Calculated properties

[PBEsol] SnO2 in No. 137: Γ-point frequency of the computational cell's topmost phonon branch = 703.2 1/cm
[EAM (force field)] Mg2PdAuAl in No. 15 (remark: doubtful: it relaxed to a cell whose proportions differ from the given one's by over 8%): Γ-point frequency of the computational cell's topmost phonon branch = 291.9 1/cm, mixing energy relative to Mg2Pd2Al and Mg2Au2Al in the Immm structure = -3.179 meV per atom
[r2SCAN+D3(BJ)] ZrTiSe6 in Pm: Γ-point frequency of the computational cell's topmost phonon branch = 331.6 1/cm, mixing energy relative to ZrSe3 and TiSe3 in the P21/m structure = 12.78 meV per atom
[r2SCAN+D3(BJ)] Cs2TiCl6 in No. 225: Γ-point frequency of the computational cell's topmost phonon branch = 326.0 1/cm
[r2SCAN] CdHg3SSe3 in Pm: Γ-point frequency of the computational cell's topmost phonon branch = 254.9 1/cm, mixing energy relative to Cd4SSe3 and Hg4SSe3 in the Pm structure = 3.045 meV per atom
[r2SCAN] ordered Si0.375Ge0.625 in No. 215: Γ-point frequency of the computational cell's topmost phonon branch = 408.1 1/cm, mixing energy relative to Ge and Si in the Fd-3m structure = 12.02 meV per atom
[r2SCAN] CdHg3Zn2Se6 in No. 8: Γ-point frequency of the computational cell's topmost phonon branch = 215.8 1/cm, mixing energy relative to Hg2ZnSe3 and Cd2ZnSe3 in the P3m1 structure = 1.611 meV per atom
[HSE06] MgCdNb2S7 in No. 5: Γ-point frequency of the computational cell's topmost phonon branch = 449.2 1/cm
[r2SCAN] ordered Hf0.25Zr0.75O2 in No. 1: Γ-point frequency of the computational cell's topmost phonon branch = 753.5 1/cm, mixing energy relative to HfO2 and ZrO2 in the P21/c structure = 0.415 meV per atom
[HSE06] ordered Al0.75Ga0.25P0.25As0.5Sb0.25 in No. 1: Γ-point frequency of the computational cell's topmost phonon branch = 401.7 1/cm, mixing energy relative to Ga4PAs2Sb and Al4PAs2Sb in the I-4 structure = 2.221 meV per atom
[WC] BeSe in No. 136: Γ-point frequency of the computational cell's topmost phonon branch = 564.8 1/cm
[PBEsol] CdSe in P42/mnm: Γ-point frequency of the computational cell's topmost phonon branch = 195.5 1/cm
[PBEsol] Gd2O2Se in P-3m1: Γ-point frequency of the computational cell's topmost phonon branch = 485.6 1/cm, maximum atom-resolved spin moment = 6.853 Bohr magnetons
[SOGGA11] MgAlGaO4 in No. 36: Γ-point frequency of the computational cell's topmost phonon branch = 740.5 1/cm
[r2SCAN] ordered CsCuTe0.25Se0.75 in No. 8: Γ-point frequency of the computational cell's topmost phonon branch = 323.8 1/cm, mixing energy relative to CsCuSe and CsCuTe in the Cmcm structure = 4.528 meV per atom
[PBEsol] chalcopyrite ZnSiP2: Γ-point frequency of the computational cell's topmost phonon branch = 483.0 1/cm
[r2SCAN+D3(BJ)-ATM] CsLiZnO2 in No. 119: Γ-point frequency of the computational cell's topmost phonon branch = 561.4 1/cm
[PBEsol] half-Heusler VFeSb: Γ-point frequency of the computational cell's topmost phonon branch = 331.2 1/cm
[PET-OMAD-S (machine-learned potential)] RuAl3 in No. 136: Γ-point frequency of the computational cell's topmost phonon branch = 434.3 1/cm
[SevenNet-l3i5 (machine-learned potential)] TiAu4 in No. 87: Γ-point frequency of the computational cell's topmost phonon branch = 175.9 1/cm
[rVV10] ordered Zn0.5Cd0.5At2 in No. 10: Γ-point frequency of the computational cell's topmost phonon branch = 125.0 1/cm, mixing energy relative to CdAt2 and ZnAt2 in the P-3m1 structure = 5.847 meV per atom
[HSE06] MnTe in No. 36, (100) biaxial strain, ε = +2.4%: Γ-point frequency of the computational cell's topmost phonon branch = 182.5 1/cm, maximum atom-resolved spin moment = 4.638 Bohr magnetons, E_strained − E_unstrained = 6.570 meV per atom, ⟨σ_∥⟩ (tension positive) = 1.368 GPa [experiment: unstrained MnTe (NiAs type, P63/mmc): ordered moment = 5 μB (for Mn)]
[HSE06] ordered Cs0.25Rb0.25Li0.5Br0.75Cl0.25 in No. 38: Γ-point frequency of the computational cell's topmost phonon branch = 336.9 1/cm, mixing energy relative to CsRbLi2Br4 and CsRbLi2Cl4 in the Amm2 structure = 8.849 meV per atom
[PBEsol] CsRb2InBrCl3 in No. 6: Γ-point frequency of the computational cell's topmost phonon branch = 142.8 1/cm
[r2SCAN] Ba2CrNbSO5 in I4mm (remark: not the ground state): Γ-point frequency of the computational cell's topmost phonon branch = 687.6 1/cm, maximum atom-resolved spin moment = 2.603 Bohr magnetons
[PBEsol] Mg2OS in No. 122: Γ-point frequency of the computational cell's topmost phonon branch = 492.3 1/cm
[r2SCAN] ordered Sc0.25Al0.75N in No. 38: Γ-point frequency of the computational cell's topmost phonon branch = 818.0 1/cm
[PET-OMAD-S (machine-learned potential)] ordered In0.5Ga0.5Se0.5S0.5 in No. 6: Γ-point frequency of the computational cell's topmost phonon branch = 384.1 1/cm, mixing energy relative to InGaS2 and InGaSe2 in the P21/m structure = 6.07 meV per atom
[SevenNet-0 (machine-learned potential)] Ir in No. 63: Γ-point frequency of the computational cell's topmost phonon branch = 102.2 1/cm
[MACE-MPA-0 (machine-learned potential)] FeNi2CuN in No. 123: Γ-point frequency of the computational cell's topmost phonon branch = 589.2 1/cm
[r2SCAN+D3(BJ)] SnPbS4 in No. 156, superlattice with 1/1 periodicity: Γ-point frequency of the computational cell's topmost phonon branch = 338.2 1/cm
[PET-OMAD-S (machine-learned potential)] HgPbSe2 in P-4m2: Γ-point frequency of the computational cell's topmost phonon branch = 153.9 1/cm, mixing energy relative to HgSe and PbSe in the F-43m structure = 21.99 meV per atom